Simulation summary

r²SCAN+rVV10 gives wurtzite-structure AlN with 41.7% of its cation sites occupied by Sc (stress-free, Al28Sc20N48 SQS supercell, one configuration, monodomain) (remark: functionals disagree widely) a 33 component of the piezoelectric stress tensor e of 2.88 C/m².